compound, symmetry, system, functional, remark, result, observed
copper thiophosphate, I-42m, -, DFT (r2SCAN), -, optical dielectric constant calculated with r2SCAN 9.13, -
dizirconium carbide, P-3m1, -, DFT (r2SCAN), -, maximum on-site magnetic moment 0.08 μ_B; magnetisation μ0M 0.00 T; magnitude of the spin polarisation of the Fermi-level density of states 0.00 %; energetic preference for ferromagnetism over the lowest-lying alternative ordering -13 meV per magnetic atom, -
CsSc21As18Te6, P-31m, -, r2SCAN+rVV10, -, cell volume per atom 24.3 Å³/atom, -
Li2MnC, P6/mmm, -, DFT (r2SCAN), -, cell volume per atom 12.4 Å³/atom, -
CuHg2InSe4, Cm, -, r2SCAN+rVV10, -, cell volume per atom 26.4 Å³/atom, -
BaSrAlTaO6, F-43m, (110) surface, DFT (r2SCAN), -, specific surface energy 1.39 J/m2, -
Rb16B8O21, P1, -, DFT (r2SCAN), -, self-trapping energy EST of a hole 1.11 eV; self-trapped hole level depth 2.51 eV, -
WZ aluminum arsenide, -, -, r2SCAN+rVV10, -, effective mass of electrons 0.32 m0, "AlAs (F-43m): electron mass 0.71 m_e (density-of-states, X minimum)"
Nd2Ni12As7, P-6, -, DFT (r2SCAN), 4f moments left out, total magnetic moment per atom 0.00 μ_B/atom, -
Na5TlCo2Hf2V6O24, C2, -, DFT (r2SCAN), the magnetic order is undecided, maximum on-site magnetic moment 2.54 μ_B; magnetisation μ0M 0.13 T; energetic preference for ferromagnetism over the lowest-lying alternative ordering 0.0 meV per magnetic atom, -
TcCu49Ge6, Pmm2, (001)-oriented surface, DFT (r2SCAN), "on the TcCu4Ge2 side of (001), with the saddle 0.11 eV below the gas", ΔE‡_diss from H2O(g) (r²SCAN) 0.00 eV, -
Cu2ReO5, C2/m, -, DFT (r2SCAN), the magnetic order is undecided, maximum on-site magnetic moment 0.46 μ_B; magnetisation μ0M 0.11 T; magnitude of the spin polarisation of the Fermi-level density of states 100 %; energetic preference for ferromagnetism over the lowest-lying alternative ordering 1 meV per magnetic atom, -
Y5AgCdBi, Fmmm, "neutral vacancy on the bismuth sublattice, in the bismuth-rich limit", DFT (r2SCAN), -, defect formation enthalpy ΔHf 3.89 eV, -
ordered Cd0.5Zn0.5SnN2, Pmn21, -, DFT (r2SCAN), -, incompressibility 142 GPa, -
Li4NiSn4O12, C2/m, -, DFT (r2SCAN), -, heat of formation -1.79 eV atom⁻¹, -
Pd6Ge2Te, P-62c, -, hybrid DFT (HSE06), -, calculated band gap 0.00 eV, -
TaNi4Pb, F-43m, -, DFT (r2SCAN), -, total magnetic moment per atom 0.19 μ_B/atom, -
ZrNbC2, R-3m, -, DFT (r2SCAN), -, cell volume per atom 12.1 Å³/atom, -
Ti3TaOs5Ge, P21/m, (12-2)-oriented surface, DFT (r2SCAN), -, WF 4.73 eV, -
HfNb4C3NH, Cm, (103) surface, DFT (r2SCAN), "on the second side of (103), N next to Hf, H to C", "energy of dissociatively adsorbed NH3 with adjacent fragments, using the r²SCAN functional -0.83 eV", -
potarite (PdHg), P4/mmm, (201)-oriented surface, DFT (r2SCAN), -, specific surface energy 0.96 J/m2, -
hexagonal YGaO3, P63cm, -, an optimally tuned hybrid with spin-orbit coupling, -, calculated band gap 5.51 eV, -
Sr3SnO, P63/mmc, -, r2SCAN+rVV10, -, heat of formation -1.71 eV atom⁻¹, -
ReSiP, P3m1, (20-21)-oriented surface, DFT (r2SCAN), may be polar, specific surface energy 1.89 J/m2, -
silicon monoselenide, C2/m, -, vdW-DF-cx, -, heat of formation -0.24 eV atom⁻¹, -
Cs2Cu4Te3S12, R3, -, "r2SCAN+rVV10, with faces that a learned potential relaxed and DFT didn't", -, E_form of a 5 nm particle from MLFF-relaxed slabs not re-relaxed in DFT -0.210 eV atom⁻¹, -
Tl2AlCl9, C2221, -, DFT (r2SCAN), -, calculated band gap 1.28 eV, -
CaMgHf2N4, P2/c, (121)-oriented surface, DFT (r2SCAN), -, IP 3.66 eV, -
NbGa2Al, I-4m2, (112)-oriented surface, DFT (r2SCAN), "on (112), next to Nb", ΔE‡_diss from CH4(g) (r²SCAN) 0.76 eV; DFT-r2SCAN reaction barrier for CH4 dissociation from the adsorbed molecular precursor 0.92 eV; r2SCAN TS energy for CH4 dissociation relative to the gas-phase molecule and clean surface 0.76 eV, -
ScSCl, Pmmn, -, r2SCAN+rVV10, -, cell volume per atom 22.9 Å³/atom, -
NaCa3CeV3O13, P1, -, r2SCAN+U, -, calculated band gap 2.28 eV, -
VIO5, P21, -, r2SCAN+rVV10, -, cell volume per atom 13.1 Å³/atom, -